According to MS0, rhombohedral Sc$_3$GaSe$_3$S$_3$ (R3, no. 146) has a mean electron effective mass of 1.00 electron masses.
According to SevenNet-l3i5+D3(BJ) (machine-learned potential), monoclinic Cd$_5$BeS$_3$Te$_3$ (Cm, no. 8) (-2.4% biaxial strain in the (001) plane) has an energy relative to the unstrained cell of 5.272 meV/atom and a mean in-plane stress, positive in tension of -1.286 GPa.
At the HSE06 hybrid DFT level, Mg3P2 (C2/m) (remark: doubtful: two programs disagree under PBEsol) shows a formation energy of -0.73 eV per atom. When Mg3P2 (cubic, Ia-3) is measured, the formation enthalpy is -466 kJ/mol.
According to DFT (PBEsol), Ni3Cd (Pmm2) has a mean distance to the nearest neighbour of 2.487 Å, a lattice constant a of 2.649 Å, a lattice constant b of 4.184 Å, a lattice constant c of 4.517 Å and a mean distance from the Cd site to its 12 nearest neighbours of 2.631 Å.
According to r2SCAN meta-GGA, α-tantalum hemicarbide (P$\bar{3}$m1, no. 164) (+3% biaxial strain in the (11-20) plane, other dimensions held) (remark: doubtful) has a mean Fermi velocity of 4.212 10⁵ m/s.
According to DFT (PBEsol), tetragonal Ba$_5$Si (P4/mmm, no. 123) has an elastic constant C33 of 15.18 GPa, an elastic constant C44 of 8.50 GPa, a Poisson's ratio (Hill average) of 0.263, a longitudinal speed of sound in a polycrystal of 2.237 km/s, a transverse speed of sound in a polycrystal of 1.270 km/s and an elastic Debye temperature of 115.8 K.
According to DFT (PBEsol), Cd2InSbO6 (R3) has a hole mass (harmonic mean over directions) of 2.269 m_e, a shear modulus (Hill average) of 63.48 GPa, a Young's modulus (Hill average) of 167.6 GPa, an elastic constant C11 of 280.0 GPa and an elastic constant C12 of 144.3 GPa.
According to HSE06 hybrid DFT, Cs2AuRhF6 (Fm-3m) (on the lattice of Cs2AgRhF6) has an onset of strong absorption (10 per μm) of 3.504 eV, a reflectance at 589 nm of 7.557 %, a refractive index at 589 nm of 1.758, an extinction coefficient at 589 nm of 0.000, a refractive index at 193 nm of 1.726 and an extinction coefficient at 193 nm of 0.104.
At the r2SCAN meta-GGA level, trigonal Sn$_5$C$_3$Ge$_2$ (P3m1, no. 156) shows a density of states within about 0.2 eV of the Fermi level of 0.162 states/eV per atom.
At the DFT (PBEsol) level, rhombohedral Co$_4$PtPd$_3$ (R3m, no. 160) shows a net magnetic moment of 1.04 μB per atom.
At the EAM (force field) level, Zr3Fe2Au (P4/mmm) shows an elastic constant C44 of 63.09 GPa, a Poisson's ratio (Hill average) of 0.366, a longitudinal speed of sound in a polycrystal of 4.544 km/s, a transverse speed of sound in a polycrystal of 2.092 km/s and an elastic Debye temperature of 269.8 K.
According to SevenNet-l3i5+D3(BJ) (machine-learned potential), tetragonal LiAlTiSe$_4$ (I$\bar{4}$, no. 82) has a bulk modulus of 29 GPa.
At the evGW0@r2SCAN level, trigonal TiSn$_2$SSe$_5$ (P3m1, no. 156) (on the lattice of HfSn2SSe5) shows a theoretical band gap of 1.15 eV.
At the GLLB-SC level, tetragonal CuCd$_2$GaS$_4$ (I$\bar{4}$2m, no. 121) (-1.5% uniaxial strain along [001], other dimensions held) shows a hole mass (harmonic mean over directions) of 0.854 m_e.
At the r2SCAN meta-GGA level, Fe3CoPt2 (P2/m) (-3.6% biaxial strain in the (010) plane, other dimensions held) shows a net magnetic moment of 1.88 μB per atom.
According to SG4, orthorhombic Ta$_2$Ag (Fmmm, no. 69) has a volume of 17.3 Å³ per atom.